First-principles data

Q: What does r2SCAN+U give for the (001) surface of AlMoO3 (space group P21/m)?
A: The IP is 5.60 eV.